Simulation summary

Calculations on an O atom (bonded to 2 In and 1 Ga; 3.18 Å from the defect) at an O vacancy (charge +2; the missing O was bonded to 2 In, 1 Ga and 1 Zn; nearest metals Zn at 1.9 Å, In at 2.3 Å, In at 2.5 Å, Ga at 2.5 Å and Ga at 3.6 Å) in non-crystalline In–Ga–Zn oxide with [In]:[Ga]:[Zn] = 10:1:1 with r²SCAN (remark: such values missed their lab check; a learned potential made the glass) yield a quadrupole coupling C_Q of ¹⁷O of 5.28 MHz and a field-gradient asymmetry η of 0.31.

With binary-encounter-Bethe (BEB) theory on Hartree-Fock orbitals with an ωB97M-V threshold, we obtain for gaseous Pb(OH)2 (name: dihydroxolead) (remark: not checked against measurements; too low, as an outer core shell is left out) a total electron-impact ionization cross section at 12 eV of 0.252 Å², a total electron-impact ionization cross section at 15 eV of 1.05 Å², a total electron-impact ionization cross section at 20 eV of 2.62 Å², a total electron-impact ionization cross section at 30 eV of 4.90 Å², a total electron-impact ionization cross section at 50 eV of 6.80 Å² and a total electron-impact ionization cross section at 70 eV of 7.30 Å².

With HSE06 on r²SCAN geometries, we obtain for an O atom (bonded to 3 In and 1 Zn; 3.90 Å from the defect) at an O vacancy holding one H (charge +1; as H on metal; the missing O was bonded to 3 In and 1 Ga; nearest metals In at 2.2 Å, In at 2.2 Å, In at 2.3 Å, Ga at 2.4 Å and In at 3.1 Å) in non-crystalline In–Ga–Zn oxide with [In]:[Ga]:[Zn] = 4:1:1 (remark: such values missed their lab check; a learned potential made the glass) a quadrupole coupling C_Q of ¹⁷O of 1.56 MHz.

Calculations on an ordinary bond between two As atoms in the near-interface region of Al₂O₃ on (001)-oriented, As-terminated In₀.₅Ga₀.₅As (1.2 Å into the In0.5Ga0.5As from interface 1, the upper As-terminated (001) face of In0.5Ga0.5As against Al2O3, total charge 0, reaction: among the atoms of As-As + H2, a step that breaks As-As and H-H and forms As-H and As-H) with HISS (remark: one path at one site in one model; not checked against measurements) yield a reaction energy (final less initial state) of 0.32 eV.

With CCSD(T)//ωB97X-D3(BJ), we obtain for the gas-phase dissociative ionization e⁻ + PbF2 → PbF⁺ + F + 2 e⁻ (remark: not checked against measurements) a thermochemical threshold energy at 0 K of 11.97 eV.

Calculations on the gas-phase dissociative electron attachment e⁻ + ZrCl3(NEt2) → ZrCl2(NEt2)⁻ + Cl with ωB97M-V//ωB97X-D3(BJ) (remark: not checked against measurements) yield a thermochemical threshold energy at 0 K of 4.20 eV.

With DLPNO-CCSD(T)/CBS//B3LYP-D4 plus ωB97M-V/SMD solvation, we obtain for aqueous-phase scission of the silicon–oxygen bond in Si(OH)₂F-OSiH₃ (a molecular model for SiO₂) by the OH⁻ ion (no further explicit waters, etchant at 1 mol/L, associative path) (remark: this method missed its lab check; the change with temperature is unreliable; with so few waters the separated reactants lie too high, so the etchant seems too reactive) a log10 of the Eyring rate per bond in s⁻¹ (80 °C, 1 mol/L of etchant) of 4.2.

With transition-state theory on HSE06-D3(BJ)//r²SCAN+rVV10, we obtain for HfCl4 adsorbed on low-cristobalite SiO₂(101) carrying 4.9 surface-bound Cl per nm² (1.63 nm² cell) (remark: not checked against measurements) a log10 of the rate constant of molecular desorption in s⁻¹ (150 °C) of 11.8 and a log10 of the rate constant of molecular desorption in s⁻¹ (250 °C) of 12.7.